crystal & space group & system & method & remark & axial ¹⁸³W hyperfine coupling b (A∥ = a + 2b) [MHz] \\
\hline
HfZrO4 & Pc, no. 7 & W atom occupying a Hf lattice site, polar orthorhombic phase, Hf and Zr in alternate (001) planes, charge -2, spin 1, about C1 symmetry, nucleus: W with 6 O at 2.07 to 2.28 Å and 1 Zr at 2.87 Å, part of the defect and with the most spin & HSE06 & transition-metal guests' couplings missed their lab check; this charge is never the stable one; the orbital term is left out, and may be large; the isotropic part lacks core polarization; in a test radical the isotropic part was over 25% off the all-electron value & 6.56 \\